Relaxed structures from a DFT study of an adatom of Ti on free-standing monolayer WS2 (2H) under 2% biaxial compression

They can include metastable forms and reference structures, such as a clean host or a free molecule. Learned potentials proposed many of the starting structures, and made any amorphous part.

A slab (S72TiW36, charge +2, net moment 2 μB), relaxed in rev-vdW-DF2:
109
Lattice="18.6587 0 0 -9.3293 16.1589 0 0 0 19" pbc="T T F"
S 6.217 1.797 7.134
S 9.33 1.797 7.124
S 12.444 1.797 7.135
S -1.557 4.48 7.149
S 1.556 4.48 7.149
S 4.664 4.484 7.135
S 7.774 4.488 7.122
S 10.885 4.488 7.123
S 13.994 4.485 7.135
S -3.112 7.178 7.129
S -0.001 7.173 7.133
S 3.11 7.178 7.128
S 6.22 7.18 7.124
S 9.329 7.181 7.123
S 12.437 7.18 7.125
S -4.669 9.875 7.128
S -1.557 9.874 7.125
S 1.557 9.874 7.125
S 4.668 9.875 7.128
S 7.777 9.876 7.134
S 10.88 9.876 7.135
S -6.228 12.569 7.148
S -3.118 12.572 7.133
S 0.001 12.57 7.125
S 3.118 12.573 7.133
S 6.228 12.57 7.148
S -4.671 15.267 7.148
S -1.557 15.264 7.128
S 1.558 15.264 7.128
S 4.673 15.268 7.149
S 0.001 1.795 7.178
S 3.109 1.794 7.151
S 15.551 1.795 7.151
S 9.329 12.567 7.15
S -7.775 15.261 7.177
S 7.777 15.261 7.177
W 6.226 0.003 8.736
W 9.33 0.003 8.725
W 12.434 0.004 8.737
W 4.672 2.697 8.745
W 7.778 2.696 8.726
W 10.882 2.696 8.726
W 13.988 2.697 8.745
W 0 5.384 8.744
W 3.116 5.389 8.737
W 6.224 5.386 8.726
W 9.329 5.385 8.722
W 12.435 5.387 8.727
W 15.542 5.39 8.737
W -1.557 8.079 8.727
W 1.556 8.079 8.726
W 4.667 8.077 8.725
W 7.775 8.074 8.726
W 10.882 8.074 8.726
W 13.991 8.078 8.726
W -3.112 10.771 8.727
W 0 10.773 8.722
W 3.111 10.772 8.726
W 6.219 10.765 8.736
W 9.328 10.763 8.745
W 12.438 10.764 8.736
W -4.667 13.466 8.743
W -1.554 13.467 8.726
W 1.555 13.468 8.726
W 4.667 13.467 8.743
W 0 0 8.764
W 3.125 0.015 8.764
W 15.536 0.016 8.764
W 1.576 2.697 8.764
W 17.084 2.697 8.765
W 7.781 13.445 8.763
W 10.878 13.445 8.763
S 6.236 1.799 10.335
S 9.33 1.797 10.325
S 12.424 1.8 10.335
S -1.567 4.514 10.347
S 1.566 4.513 10.347
S 4.676 4.5 10.335
S 7.779 4.49 10.325
S 10.88 4.491 10.325
S 13.982 4.501 10.336
S -3.114 7.19 10.329
S 0 7.191 10.33
S 3.113 7.19 10.328
S 6.221 7.18 10.325
S 9.328 7.175 10.325
S 12.437 7.18 10.326
S -4.66 9.868 10.328
S -1.553 9.876 10.323
S 1.553 9.876 10.323
S 4.659 9.868 10.328
S 7.769 9.858 10.335
S 10.887 9.858 10.335
S -6.204 12.545 10.346
S 6.204 12.545 10.346
S -3.102 12.564 10.329
S 0 12.566 10.323
S 3.103 12.564 10.33
S -4.637 15.258 10.346
S -1.546 15.26 10.328
S 1.547 15.26 10.328
S 4.639 15.259 10.346
S 0.001 1.842 10.362
S 3.136 1.809 10.363
S 15.525 1.81 10.363
S 9.329 12.539 10.362
S -7.733 15.237 10.359
S 7.734 15.237 10.36
Ti -9.328 16.156 11.878

A slab (S72TiW36, charge +1, net moment 3 μB), relaxed in rev-vdW-DF2:
109
Lattice="18.6587 0 0 -9.3293 16.1589 0 0 0 19" pbc="T T F"
S 3.109 1.794 7.123
S 6.216 1.797 7.109
S 9.33 1.796 7.1
S 12.444 1.797 7.109
S 15.551 1.795 7.123
S -1.555 4.477 7.122
S 1.554 4.476 7.122
S 4.664 4.483 7.109
S 7.774 4.488 7.099
S 10.885 4.488 7.099
S 13.994 4.484 7.109
S -3.11 7.178 7.103
S 0 7.172 7.108
S 3.11 7.177 7.103
S 6.22 7.18 7.1
S 9.329 7.182 7.099
S 12.437 7.181 7.1
S -4.668 9.876 7.103
S -1.556 9.874 7.101
S 1.556 9.873 7.101
S 4.667 9.876 7.103
S 7.777 9.877 7.109
S 10.88 9.877 7.109
S -6.229 12.574 7.122
S -3.117 12.572 7.108
S 0.001 12.569 7.101
S 3.118 12.572 7.108
S 6.229 12.574 7.122
S 9.329 12.569 7.123
S -4.674 15.266 7.122
S -1.557 15.262 7.103
S 1.559 15.263 7.103
S 4.676 15.266 7.122
S 0 1.773 7.163
S -7.792 15.271 7.163
S 7.793 15.272 7.163
W 3.119 0.017 8.735
W 6.225 0.003 8.709
W 9.33 0.001 8.7
W 12.435 0.003 8.709
W 15.542 0.017 8.735
W 1.575 2.691 8.735
W 4.67 2.695 8.718
W 7.777 2.695 8.701
W 10.883 2.695 8.701
W 13.99 2.696 8.718
W 17.085 2.691 8.735
W 0 5.382 8.717
W 3.115 5.388 8.709
W 6.223 5.386 8.701
W 9.329 5.386 8.698
W 12.436 5.387 8.701
W 15.544 5.389 8.709
W -1.556 8.079 8.701
W 1.555 8.078 8.701
W 4.666 8.078 8.7
W 7.775 8.076 8.701
W 10.883 8.076 8.701
W 13.992 8.078 8.7
W -3.111 10.772 8.701
W 0 10.772 8.698
W 3.11 10.772 8.701
W 6.219 10.767 8.709
W 9.329 10.767 8.718
W 12.438 10.766 8.709
W 7.786 13.45 8.736
W 10.873 13.449 8.735
W -4.667 13.467 8.717
W -1.554 13.466 8.701
W 1.555 13.466 8.701
W 4.668 13.467 8.718
W 0 -0.001 8.779
S 3.13 1.806 10.339
S 6.233 1.798 10.308
S 9.33 1.796 10.3
S 12.427 1.799 10.308
S 15.531 1.806 10.338
S -1.567 4.508 10.318
S 1.566 4.507 10.318
S 4.674 4.497 10.308
S 7.778 4.49 10.299
S 10.881 4.49 10.299
S 13.985 4.498 10.308
S -3.113 7.188 10.301
S 0 7.188 10.304
S 3.112 7.187 10.301
S 6.22 7.18 10.3
S 9.329 7.177 10.299
S 12.438 7.181 10.3
S -4.661 9.869 10.301
S -1.554 9.875 10.298
S 1.554 9.875 10.298
S 4.66 9.869 10.301
S 7.77 9.862 10.308
S 10.887 9.862 10.308
S -6.208 12.548 10.318
S 6.208 12.548 10.318
S 9.329 12.546 10.339
S -3.103 12.564 10.304
S 0 12.566 10.298
S 3.104 12.564 10.304
S -4.641 15.26 10.318
S -1.548 15.26 10.301
S 1.549 15.26 10.301
S 4.643 15.261 10.318
S 0 1.861 10.365
S -7.717 15.227 10.363
S 7.72 15.229 10.362
Ti -9.327 16.156 11.901

A slab (S72TiW36, net moment 4 μB), relaxed in rev-vdW-DF2:
109
Lattice="18.6587 0 0 -9.3293 16.1589 0 0 0 19" pbc="T T F"
S 3.116 1.791 7.148
S 6.218 1.795 7.147
S 9.333 1.794 7.143
S 1.555 4.483 7.146
S 4.667 4.484 7.139
S 7.778 4.485 7.138
S 10.889 4.484 7.143
S -3.111 7.178 7.145
S -0.002 7.176 7.143
S 3.109 7.181 7.135
S 6.222 7.179 7.135
S 9.333 7.179 7.138
S 12.441 7.178 7.143
S -4.668 9.877 7.145
S -1.559 9.876 7.142
S 1.552 9.875 7.138
S 4.664 9.874 7.136
S 7.778 9.874 7.139
S 10.883 9.875 7.147
S -0.004 12.57 7.142
S 3.112 12.571 7.144
S 6.223 12.569 7.147
S 9.334 12.564 7.149
S -1.559 15.261 7.146
S 1.556 15.262 7.146
S 0.001 1.781 7.182
S 12.449 1.794 7.153
S 15.558 1.788 7.162
S -1.554 4.477 7.158
S 13.999 4.478 7.153
S -6.232 12.576 7.157
S -3.121 12.573 7.15
S -7.804 15.277 7.197
S -4.678 15.266 7.157
S 4.674 15.264 7.159
S 7.785 15.265 7.182
W 6.219 0.001 8.747
W 9.327 -0.001 8.743
W 12.436 -0.001 8.75
W 1.577 2.693 8.749
W 4.668 2.698 8.748
W 7.778 2.694 8.74
W 10.886 2.692 8.744
W -3.111 5.387 8.749
W 0.002 5.384 8.749
W 3.115 5.389 8.737
W 6.223 5.386 8.735
W 9.331 5.384 8.738
W 12.44 5.384 8.744
W -4.666 8.08 8.742
W -1.556 8.08 8.741
W 1.555 8.079 8.736
W 4.665 8.078 8.732
W 7.776 8.075 8.735
W 10.885 8.074 8.74
W -3.112 10.773 8.743
W -0.002 10.773 8.739
W 3.109 10.77 8.736
W 6.218 10.765 8.738
W 9.326 10.766 8.748
W 12.437 10.771 8.747
W -1.558 13.466 8.744
W 1.553 13.464 8.742
W 4.666 13.463 8.75
W 3.111 0.018 8.763
W 15.548 0 8.776
W 18.633 0.013 8.799
W 14 2.689 8.758
W 17.103 2.691 8.775
W 7.784 13.445 8.75
W -4.675 13.471 8.755
W 10.868 13.454 8.763
S 6.226 1.8 10.343
S 9.33 1.795 10.341
S 12.435 1.794 10.349
S 1.568 4.501 10.345
S 4.671 4.497 10.339
S 7.776 4.49 10.336
S 10.883 4.488 10.34
S 13.992 4.491 10.348
S -3.111 7.187 10.342
S 0.003 7.186 10.339
S 3.112 7.185 10.334
S 6.22 7.18 10.332
S 9.328 7.178 10.336
S 12.439 7.18 10.341
S -4.664 9.873 10.343
S -1.555 9.875 10.34
S 1.554 9.874 10.335
S 4.662 9.869 10.334
S 7.77 9.863 10.34
S 10.882 9.866 10.342
S 6.214 12.548 10.346
S -3.112 12.568 10.344
S -0.002 12.565 10.34
S 3.106 12.561 10.34
S -1.554 15.26 10.343
S 1.548 15.258 10.343
S 3.123 1.807 10.365
S 15.549 1.795 10.379
S 0.015 1.874 10.41
S -1.558 4.508 10.355
S 9.325 12.549 10.366
S -6.22 12.557 10.355
S -7.738 15.239 10.438
S 7.712 15.206 10.413
S -4.656 15.265 10.355
S 4.645 15.253 10.356
Ti 18.57 0.049 11.865

A slab (S72TiW36, charge -1, net moment 5 μB), relaxed in rev-vdW-DF2:
109
Lattice="18.6587 0 0 -9.3293 16.1589 0 0 0 19" pbc="T T F"
S 9.329 1.795 7.145
S 7.773 4.488 7.144
S 10.885 4.488 7.144
S -3.109 7.179 7.147
S 3.109 7.179 7.147
S 6.219 7.182 7.145
S 9.329 7.183 7.144
S 12.439 7.182 7.145
S -4.666 9.877 7.147
S -1.555 9.875 7.146
S 1.555 9.875 7.146
S 4.666 9.877 7.147
S 0 12.568 7.146
S -1.557 15.262 7.147
S 1.557 15.261 7.147
S 0 1.774 7.185
S 3.107 1.794 7.154
S 6.213 1.796 7.151
S 12.446 1.796 7.151
S 15.552 1.794 7.154
S -1.553 4.477 7.156
S 1.553 4.477 7.156
S 4.662 4.483 7.151
S 13.996 4.483 7.151
S 0 7.174 7.151
S 7.778 9.88 7.151
S 10.88 9.88 7.151
S -6.229 12.576 7.156
S -3.117 12.572 7.151
S 3.117 12.572 7.151
S 6.229 12.576 7.156
S 9.329 12.571 7.154
S -7.793 15.272 7.185
S -4.676 15.265 7.156
S 4.676 15.265 7.156
S 7.793 15.272 7.185
W 6.22 0 8.749
W 9.329 0 8.744
W 12.438 0 8.749
W 7.775 2.694 8.744
W 10.883 2.694 8.744
W -3.11 5.387 8.749
W 3.11 5.387 8.749
W 6.221 5.387 8.744
W 9.329 5.386 8.742
W 12.438 5.387 8.744
W -4.665 8.079 8.744
W -1.555 8.08 8.746
W 1.555 8.08 8.746
W 4.665 8.08 8.744
W 7.775 8.078 8.744
W 10.884 8.078 8.744
W -6.219 10.772 8.749
W -3.109 10.773 8.746
W 0 10.773 8.744
W 3.109 10.773 8.746
W 6.219 10.772 8.749
W -1.555 13.465 8.746
W 1.555 13.465 8.746
W 0 0 8.798
W 3.109 0.01 8.764
W 15.55 0.01 8.764
W 1.563 2.687 8.764
W 4.663 2.692 8.754
W 13.996 2.692 8.754
W 17.095 2.687 8.765
W 0 5.379 8.755
W 9.329 10.775 8.754
W -4.671 13.469 8.755
W 4.671 13.469 8.755
W 7.784 13.461 8.764
W 10.875 13.461 8.764
S 6.223 1.798 10.347
S 9.329 1.796 10.343
S 12.435 1.797 10.347
S 4.668 4.491 10.347
S 7.776 4.489 10.342
S 10.883 4.489 10.342
S 13.99 4.491 10.347
S -3.111 7.185 10.345
S 0 7.182 10.345
S 3.111 7.185 10.345
S 6.22 7.181 10.343
S 9.329 7.18 10.342
S 12.438 7.181 10.343
S -4.663 9.873 10.345
S -1.554 9.875 10.344
S 1.554 9.875 10.344
S 4.663 9.873 10.345
S 7.774 9.871 10.347
S 10.884 9.87 10.347
S -3.11 12.568 10.345
S 0 12.567 10.344
S 3.11 12.568 10.345
S -1.552 15.26 10.345
S 1.552 15.26 10.345
S 3.115 1.798 10.375
S 15.544 1.798 10.375
S 0 1.867 10.448
S -1.561 4.497 10.357
S 1.561 4.497 10.357
S -6.215 12.558 10.357
S 6.216 12.558 10.357
S 9.33 12.562 10.375
S -7.713 15.226 10.448
S 7.713 15.225 10.448
S -4.654 15.263 10.357
S 4.654 15.263 10.357
Ti 0.002 -0.001 11.856
